First-principles data

1. LuCuAs2 (lutetium copper arsenide) (No. 129): r2SCAN meta-GGA ρ 9.01 g/cm3, E_compound − E_competing phases 6 meV per atom, cohesive energy of the solid 4.33 eV atom⁻¹, density of states at the Fermi level 0.19 per eV per atom
2. iron difluoride (FeF2) (No. 61): r²SCAN+U ρ 4.68 g/cm3, E_compound − E_competing phases 54 meV per atom; vs measured: FeF2 (rutile, P42/mnm): density = 4.28 g/cm³
3. Cs-Tl compound CsTl7 (No. 166): r2SCAN meta-GGA ρ 9.24 g/cm3, E_compound − E_competing phases 58 meV per atom, cohesive energy of the solid 1.93 eV atom⁻¹, density of states at the Fermi level 0.44 per eV per atom
4. Cr4TaN5 (chromium tantalum nitride) (No. 187): r2SCAN meta-GGA ρ 8.21 g/cm3, E_compound − E_competing phases 54 meV per atom, cohesive energy of the solid 5.49 eV atom⁻¹
5. BiInSe2S (No. 160): r²SCAN+rVV10 ρ 6.53 g/cm3, E_compound − E_competing phases 24 meV per atom, cohesive energy of the solid 3.30 eV atom⁻¹
6. PbAl2O4 (Ama2): r2SCAN meta-GGA ρ 5.42 g/cm3, E_compound − E_competing phases 5 meV per atom, cohesive energy of the solid 5.77 eV atom⁻¹; vs measured: PbAl2O4 (P21): density = 5640 kg/m³
7. KNa2Mg2H7 (potassium sodium magnesium hydride) (No. 139): rev-vdW-DF2 ρ 1.54 g/cm3, E_compound − E_competing phases 15 meV per atom
8. ThP2 (thorium phosphide) (No. 11): r2SCAN meta-GGA ρ 7.14 g/cm3, E_compound − E_competing phases 6 meV per atom, cohesive energy of the solid 5.50 eV atom⁻¹, density of states at the Fermi level 0.09 per eV per atom
9. K3MoN3 (C2/m): r2SCAN meta-GGA ρ 3.02 g/cm3, cohesive energy of the solid 3.71 eV atom⁻¹
10. pilsenite (Bi4Te3): rev-vdW-DF2 ρ 8.08 g/cm3, E_compound − E_competing phases 37 meV per atom, density of states at the Fermi level 0.03 per eV per atom; vs measured: density = 8.45 g/cm³ (pilsenite)
11. ScPtP (scandium platinum phosphide) (No. 62): r2SCAN meta-GGA ρ 9.50 g/cm3, E_compound − E_competing phases -10 meV per atom, cohesive energy of the solid 5.72 eV atom⁻¹, density of states at the Fermi level 0.05 per eV per atom
12. Ca(ClO2)2 (Ccce): r2SCAN meta-GGA ρ 2.83 g/cm3, E_compound − E_competing phases 262 meV per atom, cohesive energy of the solid 3.22 eV atom⁻¹; vs measured: Ca(ClO2)2 (phase not stated): density = 2.71 g/cm³ (298 K)